[DD-PBE0 on HSE06 geometries] hexagonal La2O3 (space group P-3m1), vanadium (V, which isn't a vacancy) on La's site, charge 0, spin 1, about C3v symmetry, nucleus: V with 4 O at 1.91 to 1.97 Å, part of the defect and with the most spin: net spin within the atom's Voronoi cell = 1.857 electrons